Simulation summary

formula & space group & functional & shear modulus μ [GPa] & Young's modulus [GPa] & Poisson's ratio ν & volumetric mass density [g/cc] & bulk modulus (K) [GPa] & universal elastic anisotropy index \\
\hline
Ca3Zn4Si2 & C2/m & DFT-r2SCAN & 39.8 & 95.7 & 0.20 & 3.85 & 47.4 & 1.5 \\
La$_4$Bi$_2$SbTe & P2/m, #10 & r2SCAN+rVV10 & 31.7 & 80.0 & 0.26 & 7.19 & 56.4 & 1.9 \\
La$_2$ScSn$_2$ & P4/mbm, #127 & DFT-r2SCAN & 39.4 & 97.3 & 0.23 & 6.09 & 61.1 & 0.44 \\
CaAuAl & P4/nmm, #129 & DFT-r2SCAN & 31.0 & 80.4 & 0.30 & 6.60 & 65.5 & 0.34 \\
MgZr2TiN & P4/mmm & DFT-r2SCAN & 77.7 & 195 & 0.26 & 5.19 & 135 & 0.12 \\
Pd$_6$AgZn & P4/mmm, #123 & DFT-r2SCAN & 39.2 & 109 & 0.39 & 11.3 & 165 & 1.9 \\
DyCo2Ge2 & I4/mmm & DFT-r2SCAN & 73.8 & 185 & 0.25 & 9.01 & 125 & 0.13 \\
Cr$_4$TiTe$_8$ & P-3m1, #164 & r2SCAN+rVV10 & 32.9 & 80.9 & 0.23 & 6.42 & 49.0 & 0.48 \\
V$_2$Ni$_9$Pd & P4/mmm, #123 & DFT-r2SCAN & 101 & 263 & 0.30 & 9.18 & 224 & 0.66 \\
Ca$_3$Pd$_4$P$_4$ & Immm, #71 & DFT-r2SCAN & 42.9 & 113 & 0.32 & 5.53 & 98.6 & 0.21 \\
V$_2$Pd$_8$Al & C2/m, #12 & DFT-r2SCAN & 58.9 & 159 & 0.35 & 10.1 & 175 & 1.3 \\
WO(SO$_4$)$_2$ & P2$_1$/c, #14 & r2SCAN+rVV10 & 12.1 & 29.6 & 0.22 & 4.04 & 17.0 & 1.9 \\
Nb6MnFe & I4/mmm & DFT-r2SCAN & 35.3 & 97.9 & 0.39 & 8.33 & 141 & 0.79 \\
SrCuInSe$_3$ & P2$_1$/m, #11 & r2SCAN+rVV10 & 27.4 & 69.7 & 0.27 & 5.75 & 50.5 & 0.34 \\
Hf$_3$Zr$_3$TiN$_8$ & R-3m, #166 & DFT-r2SCAN & 175 & 427 & 0.22 & 8.88 & 252 & 0.11 \\
NbPt$_{12}$Al$_3$ & P4/mmm, #123 & DFT-r2SCAN & 98.6 & 261 & 0.33 & 17.4 & 250 & 0.20 \\
ordered Ba$_{0.5}$Sr$_{0.5}$CuAs & P-3m1, #164 & DFT-r2SCAN & 41.6 & 102 & 0.22 & 5.87 & 60.0 & 0.21 \\
Ni$_{12}$Al$_3$Si & P4/mmm, #123 & DFT-r2SCAN & 104 & 269 & 0.29 & 7.80 & 211 & 1.1 \\
NiUO$_4$ & Imma, #74 & r2SCAN+U & 63.7 & 163 & 0.28 & 8.24 & 120 & 2.2 \\
Rb$_3$IrH$_6$ & Fm-3m, #225 & DFT-r2SCAN & 15.8 & 39.6 & 0.25 & 4.62 & 26.6 & 0.23 \\
Cs2C3HO3N3·2H2O & Imm2 & DFT-r2SCAN & 8.8 & 23.5 & 0.33 & 2.93 & 21.0 & 2.7 \\
PdRhO$_2$ delafossite & - & DFT-r2SCAN & 59.3 & 162 & 0.36 & 8.33 & 187 & 0.87 \\
orthorhombic perovskite ScCrO$_3$ & - & r2SCAN+U & 107 & 275 & 0.29 & 4.83 & 212 & 0.24 \\
ScZr$_4$Co$_5$ & P4/mmm, #123 & DFT-r2SCAN & 69.2 & 175 & 0.27 & 7.14 & 125 & 0.01 \\
hexagonal Laves phase NbFe$_2$ & - & DFT-r2SCAN & 93.3 & 237 & 0.27 & 8.25 & 174 & 0.11 \\
Cr$_2$MoO$_8$ & Cmm2, #35 & r2SCAN+U+rVV10 & 36.2 & 93.2 & 0.29 & 3.79 & 37.1 & 5.7 \\
NbNiRuGa & I-4m2 & DFT-r2SCAN & 65.2 & 178 & 0.37 & 9.61 & 220 & 4.0 \\
HfPt$_2$ & Cmcm, #63 & DFT-r2SCAN & 61.1 & 167 & 0.37 & 18.3 & 213 & 1.0 \\
TmRuB$_2$ & Pnma, #62 & DFT-r2SCAN & 122 & 305 & 0.25 & 10.1 & 202 & 0.18 \\
Ti3Nb3Si4 & Amm2 & DFT-r2SCAN & 127 & 308 & 0.22 & 5.75 & 182 & 0.12 \\
MgPt$_6$Al$_8$ & R-3, #148 & DFT-r2SCAN & 77.0 & 199 & 0.29 & 9.66 & 157 & 0.09 \\
ScCu$_3$Zn$_2$ & P6$_3$/mmc, #194 & DFT-r2SCAN & 37.7 & 102 & 0.35 & 7.14 & 113 & 0.28 \\